Compound	Space group	Theory	Narrowing of HSE06's band gap by spin-orbit coupling [eV]
Hg3Mo8Se16	R-3m	HSE06 with spin-orbit coupling	0.04